With PBEsol, we obtain for a H interstitial defect in zinc-blende GaSb (space group #216) (charge state -1) (remark: from a small supercell, whose images affect the defect strongly; the host's gap nearly or wholly closes in this functional) a spring constant for stretching between hydrogen and the closest gallium atom of 7.3 eV/Å², a bond-stretching force constant between hydrogen and each of its 2nd to 4th closest gallium atoms of -0.3 eV/Å², a stretching force constant between hydrogen and each of its 3 nearest antimony atoms of 0.2 eV/Å² and a bond-stretching force constant k between H and its 4th through 6th closest Sb atoms of 0.7 eV/Å².